Within DFT-r2SCAN, an O atom (bonded to 1 In and 2 Ga; 2.81 Å from the defect) at an O vacancy holding one H (charge -1; as H on metal; the missing O was bonded to 3 Ga; nearest metals Ga at 1.8 Å, Ga at 1.8 Å, Ga at 2.0 Å, Ga at 3.3 Å and Ga at 3.6 Å) in amorphous oxide of In and Ga in the atomic ratio 1:5 (remark: such values missed their lab check; a learned potential made the glass; metals trap two of the electrons, and in HSE06 such forms are almost never as stable as charge +1) is found to have a C_Q (e²qQ/h) of ¹⁷O of 5.03 MHz and a η_Q of 0.47.

Within DFT-HSE06, interstitial O near SiO2 on Si-strained Si0.5Ge0.5(001) (0.9 Å into the Si0.5Ge0.5 from interface 2, bonded to 1 Ge + 1 Si at charge 0, bonded to 2 Si at charge -2) (remark: one site in one model; one charge is only metastable; its rebonding leaves an atom further out short of a bond; its depth differs with its charge; this method missed its lab check) is found to have a thermodynamic charge-state transition energy (0/-2) measured from the valence band top of amorphous SiO2 of 5.90 eV, an E_C − E_t (0/-2, a-SiO2) of 1.57 eV, an E(-1/-2) − E_V, with E_V of Si0.5Ge0.5 of 0.84 eV, a trap depth below the Si0.5Ge0.5 conduction band edge, -1/-2 transition of -0.10 eV, a thermodynamic charge-state transition energy (-1/-2) measured from the valence band top of amorphous SiO2 of 5.51 eV and an E_C − E_t (-1/-2, a-SiO2) of 1.96 eV.

A complex of Ta incorporated on the Hf sublattice and N incorporated on the O sublattice in monoclinic HfO2 (charge +1, spin 1/2, on the O site with 3 Hf at a mean 2.08 Å, about C1 symmetry) was studied in DFT-HSE06 (remark: this charge is never the stable one), where its total net spin on hafnium atoms equals 0.00 electrons, its total net spin on nitrogen atoms equals 0.83 electrons, its total net spin on oxygen atoms equals 0.18 electrons and its total net spin on tantalum atoms equals -0.01 electrons.

an N vacancy close to the Si3N4/GaN interface for the two polar orientations of GaN (1.2 Å into the amorphous Si3N4 from interface 1, the Ga face, (0001), of GaN against Si3N4) was studied in DFT-HSE06 (remark: one site in one model; this method missed its lab check), where its E(+1/0) − E_V, with E_V of GaN equals 2.71 eV and its E(0/-1) − E_V, with E_V of GaN equals 2.89 eV.

Within DD-PBE0 on HSE06 geometries, Mo on In's site next to a vacancy of In in bixbyite In2O3 [Ia-3] (charge +1, spin 1/2, on the In site with 6 O at a mean 2.18 Å and the In site with 6 O at a mean 2.19 Å, about C1 symmetry, nucleus: In with 6 O at 2.11 to 2.27 Å, 2.22 Å from the atom with the most spin) (remark: this charge is never the stable one; the isotropic part lacks core polarization) is found to have an isotropic hyperfine coupling constant a_iso for ¹¹⁵In of -72.3 MHz and a b(¹¹⁵In) (A∥ = a + 2b) of -2.53 MHz.

Within DFT-r2SCAN, Hf on Y's site next to interstitial O in cubic Y2O3 [Ia-3] (charge +1, on the Y site with 6 O at 2.25 to 2.33 Å) is found to have a QTAIM charge of a single O atom 1.1 Å away from the defect centre of -0.74 e, a QTAIM charge of a single O atom 1.5 Å away from the defect centre of -0.77 e, a QTAIM charge of a single O atom 2.2 Å away from the defect centre of -1.43 e, a mean QTAIM charge q(O) of 2 atoms 2.3 Å from the centre of the defect of -1.44 e, a QTAIM charge of a single Y atom 2.9 Å away from the defect centre of 2.22 e and a QTAIM charge of a single O atom 2.9 Å away from the defect centre of -1.43 e.

Within r2SCAN+rVV10//rev-vdW-DF2, the surface dissociation step CHNC(CH3)NCH* + * → CHNC(CH3)NC* + H* on Al/Ru-terminated RuAl(110) (remark: not checked against measurements; the slab's lower magnetic state isn't used) is found to have a reaction energy relative to isolated adsorbed species, without coadsorbate interactions of -0.69 eV.

Within harmonic transition-state theory on optB88-vdW//rev-vdW-DF2, the reaction N2H4* → 2 NH2* on Mo(110) precovered with 2.3 acac per nm² (1.75 nm² cell, acac: acetylacetonate) (remark: the same calculation in rev-vdW-DF2 missed its lab check on clean surfaces' barriers; the layer has a lower arrangement that the search missed) is found to have a log10 k_f(200 °C) in s⁻¹ of 10.4, a log10 k_f(300 °C) in s⁻¹ of 11.0 and a log10 k_f(400 °C) in s⁻¹ of 11.4.

Ge-O bond breaking by HF(aq) in GeO2 modeled as a Ge(OH)3-OGe(OH)3 cluster (1 further explicit water, etchant at 1 mol/L, an alternative to the lowest path found, associative path) was studied in ωB97M-V/C-PCM//B3LYP-D4 (remark: this method missed its lab check), where its maximum Gibbs energy rise from the reactants or any minimum to a later transition state at 25 °C equals 39.2 kJ/mol.

near-interface V_O, monoclinic HfO2(001) on amorphous SiO2 (0.5 Å into the monoclinic HfO2 from interface 2, total charge 0, reaction: the O vacancy + H2 → 2 H on its cations) was studied in DFT-HSE06 (remark: one path at one site in one model; not checked against measurements), where its TS energy referenced to the separated reactants, neutral site and gas-phase H2 equals 1.48 eV and its final-state energy relative to the isolated neutral site and gas-phase H2 equals -0.93 eV.

Within ωB97X-D3(BJ), the transition state for gas-phase ligand exchange between Nb(CH3)3Cl2 and Zn(C2H5)2 to give Nb(C2H5)(CH3)2Cl2 and Zn(C2H5)(CH3) (singlet path) is found to have a forming Zn–C bond length of 2.32 angstrom and a Mayer bond order of the developing zinc–carbon bond of 0.26.

The band of the symmetric Cu-O stretch of O bonded to three Cu (mixed with the antisymmetric Ru-O stretch of O bonded to three Cu and Ru; one mode per cell) at the reacting site after the step RuO4 → RuO3* + O* on bare (111)-oriented Cu (0.9 nm² cell) was studied in DFT-PBEsol (remark: the product may have lower forms), where its average interatomic distance in the bonds that stretch equals 1.867 angstrom.

Within rev-vdW-DF2, an ordered monolayer of the carboxylic acid C12H24O3 (R-COOH → RCOO* + ½ H2, R = 11-hydroxyundecyl) on Co(0001) (clean surface) (4.76 molecules per nm², 1 per cell) (remark: not checked against measurements) is found to have an average reaction energy per adsorbate (uncoated surface and gas as reference, negative = favourable) of -1.98 eV, a SAM formation energy per area vs the unfunctionalized surface and gas-phase precursor (favorable when negative) of -9.4 eV/nm² and a substrate work function before coating of 5.23 eV.

Within HSE06 on r2SCAN geometries, hexagonal SiC (4H, P6₃mc) containing 7.6×10²⁰ Be atoms/cm³ in place of 1.56% of the C atoms (periodic array of neutral dopants, site beside 4 Si (quasi-cubic), at the undoped r2SCAN lattice, site symmetry 3m, no spin-orbit coupling) (remark: not checked against measurements; another form is close in energy, and other methods may prefer it; the valence band edge is ill-defined) is found to have a calculated majority-channel Be p gap-level centroid, E − E_VBM of 0.61 eV, a calculated bottom of the majority-spin beryllium p level in the gap above the valence band edge of 0.58 eV, a calculated upper edge of the majority-spin Be p in-gap level relative to the VBM of 0.61 eV, an in-gap Be p-level filling (majority spin) of 100 % and a share on Be of the majority-spin Be p level in the gap of 27 %.

a wurtzite Al0.67Sc0.33N(0001) film sandwiched between two Mo(110) electrodes under short-circuit boundary conditions (8 cation planes thick, ordered alloy with zigzag chains of the rarer cation, bcc Mo strained to fit the film, single domain, with Mg in place of all the outermost cations at its top interface, at the bottom electrode) was studied in spin-polarized r2SCAN+rVV10 on geometries relaxed without spin (remark: the same calculation in r2SCAN+rVV10 missed its lab check; an interface reacted; includes any change in the interface's bonding), where its electron barrier change ΔΦ_n upon polarization switching (away from the electrode minus toward it) equals -0.51 eV.

The ligand transfer F* + SiCl4 → Cl* + SiFCl3, which hands Cl to a top Ga atom (originally bonded to 5 F; already with 2 Cl in place of as many F) on 5-coordinated surface site of GaF3 (01-12) (2.01 nm² cell) was studied in r2SCAN+rVV10 (remark: other bonds change too), where its zero-point correction to the activation barrier (from an intermediate) equals 0.00 eV and its zero-point energy correction to the transition-state energy, relative to the separated reactants equals 0.01 eV.

Within HSE06 ΔSCF, an O atom (bonded to 1 Si at 1.61 Å and 1 As at 1.77 Å with an angle of 150°; bonded to the added As; 1.9 Å into the amorphous SiO2 from the interface) at a Si dangling bond (backed by two O and one Si) with As in place of the Si (charge 0; 1.5 Å into the amorphous SiO2 from the interface) in a stack of SiO2 on Si(110) (remark: atoms' shifts narrowly missed their lab check; one small model of the interface) is found to have a XPS binding-energy shift of O 1s from the same atom's defect-free value of -0.57 eV.

Within r2SCAN+rVV10 on rescaled r2SCAN geometries, helium trapped by the iridium vacancy in IrSi [Pnma, No. 62] (remark: not checked against measurements) is found to have a log10 of the vacancy concentration per host atom required to trap 50% of the He at 100 °C of -26.9, a log10 of the vacancy concentration per host atom required to trap 50% of the He at 400 °C of -15.2 and a log10 of the vacancy concentration per host atom required to trap 50% of the He at 800 °C of -9.8.

Cleavage along the (101) plane of ZrAl3 [I4/mmm, No. 139] (D023 structure, cut between atomic planes 0.49 Å apart, with Al outermost on both sides) was studied in PBEsol on rescaled r2SCAN geometries (remark: not checked against measurements), where its relaxed work of separation W_sep in the 1×1 surface cell (both surfaces combined) equals 3.81 J m-2, its unrelaxed cleavage energy (total for both faces) equals 4.00 J m-2 and its ideal cleavage strength (rigid separation, estimated at the opening where the r2SCAN stress peaks) equals 24.2 GPa.

Within r2SCAN+rVV10, the etch step *RuO3 + *Cl → RuO3Cl(g) (the Ru is an adatom, and takes Cl from the terrace) on Ru(10-10) with 6.5 Cl per nm² on its terrace (0.92 nm² cell) (remark: not checked against measurements; r2SCAN+rVV10's magnetism here may be an artefact; the open-shell product is less sure) is found to have an energy of reaction with the products at infinite separation of 5.70 eV, a desorption energy of the product molecule of 6.32 eV and a desorption energy of the gas-phase product from its most stable adsorbed configuration found of 6.58 eV.

Within RPBE on r2SCAN geometries, sodium impurity atoms dissolved in W [Pm-3n, No. 223] (remark: the same calculation in r2SCAN missed its lab check on differences between solutes) is found to have an equilibrium activation energy for diffusion by the vacancy mechanism, relative to its most stable site of 5.68 eV.

Si2H6 adsorbed on Si-terminated CoSi2(111) precovered with 3.4 acac per nm² (1.49 nm² cell, acac: acetylacetonate) was studied in r2SCAN+rVV10//rev-vdW-DF2 (remark: the same calculation in rev-vdW-DF2 missed its lab check on clean surfaces; the layer has a lower arrangement that the search missed), where its surface binding energy of the adsorbate, E_b (negative if bound) equals -0.26 eV.

Within DFT-PBEsol, a CuBiP2S6 monolayer with the CuInP2S6 prototype structure (relaxed from a polar start, dipole pointing up) (remark: not checked against measurements) is found to have an energy of the valence band top measured from the vacuum level above of -5.870 eV and an E_CBM − E_vac (top side) of -3.829 eV.

Within DFT-r2SCAN, an O atom (bonded to 1 In and 2 Ga; 2.70 Å from the defect) at interstitial H (charge -1; as H on metal; nearest metals In at 1.8 Å, Ga at 2.3 Å, Ga at 2.5 Å, In at 3.0 Å and In at 3.1 Å) in amorphous oxide of In and Ga in the atomic ratio 1:2 (remark: not checked against measurements; a learned potential made the glass; usually not the lowest form at this charge; without the cell's charged background, about 0.2 eV higher per unit of positive charge; with the core hole its sign may differ) is found to have an initial-state O 1s core-level shift (CLS) from the mean O binding energy in the defect-free film of -0.43 eV and a ΔE_B(O 1s, initial state) with respect to the same site in the defect-free cell of -0.07 eV.